Computed values

Compound  Symmetry  System  Theory  Remark  Result
Si3N4  -  recoiling N atom, β-Si3N4 structure, off the threefold axes, bonded to 3 Si, 182-atom cell at 0 K, kicked along [-0.17 0.03 0.14 1], 56° from pointing at a bonded neighbour, on a line that passes 1.4 Å from the Si atom 1.0 Å ahead, one trajectory after a recoil of 20.6 eV  RPBE on r2SCAN geometries  not checked against measurements  maximum potential energy along the trajectory relative to the perfect crystal 15.26 eV
SiC  F4̄3m, #216  lattice C atom given an initial recoil energy, E_recoil = 29.7 eV, single run, T = 0 K, N = 184 atoms, CN = 4 (Si), PKA direction [-0.08 -1 -0.75], 33° off the PKA→Si bond vector, impact parameter b = 0.5 Å to C 3.0 Å ahead  r2SCAN molecular dynamics  -  excess potential energy over the defect-free crystal at t = 24.18 fs 18.18 eV; excess potential energy over the defect-free crystal at t = 36.8 fs 23.63 eV; excess potential energy over the defect-free crystal at t = 54.89 fs 23.48 eV; excess potential energy over the defect-free crystal at t = 82.52 fs 19.72 eV; excess potential energy over the defect-free crystal at t = 121.45 fs 22.05 eV; excess potential energy over the defect-free crystal at t = 181.05 fs 19.23 eV